Calculated properties

According to DFT (LDA), orthorhombic LuScInN3 (Imm2) (remark: doubtful: it includes the strain energy of another functional's geometry) has a formation energy of -1.44 eV/atom. At the SevenNet-0 (machine-learned potential) level, phenacite-type germanium nitride shows a volume of 12.7 Å³/atom. According to DFT (PBE), a 2D form of CoNbS4 (+1.5% uniaxial strain along a shortest lattice vector, other dimensions held) has a mean distance to the nearest neighbour of 2.334 Å, a height between the outermost atoms of 3.043 Å, a shortest distance from S to its first shell of neighbours of 2.314 Å and a longest distance from S to its first shell of neighbours of 2.470 Å. According to MACE-MPA-0+D3(BJ) (machine-learned potential), monoclinic Cs2Ag2SiGeO6 (C2) has a shear modulus (Hill average) of 19.89 GPa and a Young's modulus (Hill average) of 51.35 GPa. At the DFT (PBEsol) level, tetragonal Mg2Al5 (I4/mmm) (+1.2% uniaxial strain along [110]) shows a volume of 17.8 Å³/atom. According to MS2, Cu2Al2HfSnO8 (Imm2) has a density of states within about 0.4 eV of the Fermi level of 0.235 states/eV per atom, a spin polarisation near the Fermi level of -61.82 % and a largest spin moment on one atom of 0.250 μB. At the DFT (PBEsol) level, orthorhombic SiWO5 (Amm2) shows a volume of 11.5 Å³/atom. At the DFT (PBE) level, SiGe (Pm) shows a shortest distance from Si to its first shell of neighbours of 2.370 Å and a longest distance from Si to its first shell of neighbours of 2.469 Å.